Simulation summary

Within DFT-PBE, O6Pb2SnZr (No. 160) (under uniaxial strain of -2.25% in the [0001] direction, other dimensions fixed) is found to have an average nearest-neighbor distance of 2.134 Å, a min. Sn–1NN distance of 2.043 Å and a longest Sn bond length in the first coordination shell of 2.112 Å.
GaN3ScY (No. 156) (ε_biax = -3.6% in the (0001) plane, all other strains zero) was studied in DFT-PBEsol, where its average nearest-neighbor distance equals 2.181 Å, its min. Y–1NN distance equals 2.296 Å and its longest Y bond length in the first coordination shell equals 2.305 Å.
Within DFT (r2SCAN), B2NAs (Pm) (+4.5% shear strain between [001] and [010]) is found to have an average nearest-neighbor distance of 1.679 Å, a min. As–1NN distance of 1.926 Å and a longest As bond length in the first coordination shell of 2.286 Å.
Within DFT-PBE, a sheet of AsSbSeTe2 (on the lattice of ScSbSeTe2) is found to have an average nearest-neighbor distance of 2.893 Å, a thickness between the outermost atoms of 6.971 Å and an average distance from the As site to its 3 nearest neighbors of 2.720 Å.
C4V3W (No. 164) (fixed WV3N4 cell) was studied in DFT-PBEsol, where its average nearest-neighbor distance equals 2.065 Å and its average distance from the C site to its 6 nearest neighbors equals 2.081 Å.
C2Si (No. 164) (ε_biax = +1% in the (0001) plane, all other strains zero) was studied in DFT-PBEsol, where its average nearest-neighbor distance equals 1.637 Å, its min. Si–1NN distance equals 1.843 Å and its longest Si bond length in the first coordination shell equals 1.843 Å.
Within DFT-PBE, Ta4Nb4As3P5 (Pm) (+1.6% uniaxial strain along [100], other dimensions held) is found to have an average nearest-neighbor distance of 2.563 Å, a min. Ta–1NN distance of 2.528 Å and a longest Ta bond length in the first coordination shell of 2.656 Å.
NiPt7 (No. 10) (ε_biax = +2% in the (001) plane, all other strains zero) was studied in DFT-PBEsol, where its average nearest-neighbor distance equals 2.717 Å, its min. Ni–1NN distance equals 2.675 Å and its longest Ni bond length in the first coordination shell equals 2.799 Å.
CuW (No. 65) (fixed WAg cell) was studied in DFT-PBEsol, where its average nearest-neighbor distance equals 2.664 Å and its average distance from the Cu site to its 14 nearest neighbors equals 2.945 Å.
NbS2Se2W (No. 156) (ε_biax = +2.4% in the (0001) plane, all other strains zero) was studied in PBE+D3(BJ), where its average nearest-neighbor distance equals 2.497 Å, its min. W–1NN distance equals 2.445 Å and its longest W bond length in the first coordination shell equals 2.563 Å.
Within DFT-PBEsol, TaNbO5 (Pm) (+2% uniaxial strain along [001], other dimensions held) is found to have an average nearest-neighbor distance of 1.928 Å, a min. O–1NN distance of 1.880 Å and a longest O bond length in the first coordination shell of 2.189 Å.
Within DFT-PBE, Si3C5 (P-43m) (-2.25% biaxial strain in the (001) plane, other dimensions held) is found to have an average nearest-neighbor distance of 1.717 Å, a min. C–1NN distance of 1.638 Å and a longest C bond length in the first coordination shell of 1.852 Å.
Within DFT (r2SCAN), MoSi8Ti4W3 (No. 6) (ε_biax = +1.6% in the (010) plane, all other strains zero) is found to have an average nearest-neighbor distance of 2.519 Å, a min. W–1NN distance of 2.505 Å and a longest W bond length in the first coordination shell of 2.665 Å.
Within PBE+D3(BJ), InSb3SeTe5 (Cm) (on the lattice of BiSb3SeTe5) is found to have an average nearest-neighbor distance of 2.843 Å and an average distance from the In site to its 3 nearest neighbors of 2.742 Å.
AlGaIn4N6 (No. 8) (under uniaxial strain of -3.6% in the [100] direction, other dimensions fixed) was studied in DFT (r2SCAN), where its average nearest-neighbor distance equals 1.973 Å, its min. Ga–1NN distance equals 1.925 Å and its longest Ga bond length in the first coordination shell equals 1.950 Å.
AgBiSr (No. 194) ([11-20], [0001] shear strain component = +1.12%) was studied in DFT-PBE, where its average nearest-neighbor distance equals 3.098 Å, its min. Ag–1NN distance equals 2.856 Å and its longest Ag bond length in the first coordination shell equals 2.856 Å.
Within DFT-PBE, LaO6Pb2Ta (No. 12) (fixed Ba2LaTaO6 cell) is found to have an average nearest-neighbor distance of 2.184 Å and an average distance from the Pb site to its 5 nearest neighbors of 2.642 Å.
Within DFT-PBE, GeSi5 (No. 10) (fixed SnSi5 cell) is found to have an average nearest-neighbor distance of 2.435 Å and an average distance from the Ge site to its 4 nearest neighbors of 2.489 Å.
Within DFT (r2SCAN), N3NbTaZr (No. 44) (ε_biax = +2.4% in the (001) plane, all other strains zero) is found to have an average nearest-neighbor distance of 2.230 Å, a min. N–1NN distance of 2.179 Å and a longest N bond length in the first coordination shell of 2.411 Å.
matlockite-type SrFCl (P4/nmm) (+3% uniaxial strain along [100], other dimensions held) was studied in DFT-PBEsol, where its average nearest-neighbor distance equals 2.672 Å, its min. Cl–1NN distance equals 3.073 Å and its longest Cl bond length in the first coordination shell equals 3.553 Å.
Within DFT-PBEsol, HfO8TiZr2 (No. 6) (under uniaxial strain of +1% in the [001] direction, other dimensions fixed) is found to have an average nearest-neighbor distance of 1.939 Å, a min. O–1NN distance of 1.806 Å and a longest O bond length in the first coordination shell of 2.177 Å.
Within DFT-PBEsol, BiO6Sr2Ti (No. 225) (fixed Sr2AlBiO6 cell) is found to have an average nearest-neighbor distance of 2.089 Å and an average distance from the Ti site to its 6 nearest neighbors of 1.881 Å.
4H-SZn ([11-20], [1-100] shear strain component = +1.5%) was studied in DFT-PBEsol, where its average nearest-neighbor distance equals 2.317 Å, its min. S–1NN distance equals 2.316 Å and its longest S bond length in the first coordination shell equals 2.324 Å.
CdS2Se2Zn3 (No. 156) (fixed MgZn3S2Se2 cell) was studied in DFT-PBE, where its average nearest-neighbor distance equals 2.417 Å and its average distance from the Cd site to its 4 nearest neighbors equals 2.566 Å.